Computed values

DFT (LDA) run on lanthanum dibromide (R3m), +1.2% biaxial strain in the (0001) plane finished: mean Fermi speed = 1.031 10⁵ m/s
DFT-r2SCAN run on Cu1 Mg2 Sc1 (P4mm) (remark: doubtful) finished: mean Fermi speed = 6.188 10⁵ m/s